Calculated properties

compound & symmetry & method & remark & result \\
\hline
tetragonal MnIr4Ge6 & I-42m & PBEsol & not the ground state & volume 17.0 Å³ per atom \\
tetragonal Ni5GaP & P4/mmm & PBEsol & - & elastic tensor component C33 324.2 GPa; elastic tensor component C44 111.3 GPa; Poisson's ratio (Voigt–Reuss–Hill average) 0.296; longitudinal sound velocity vl (polycrystalline) 6.418 km/s; transverse sound velocity vt of the polycrystalline aggregate 3.452 km/s; Debye temperature ΘD from the average sound velocity 513.4 K \\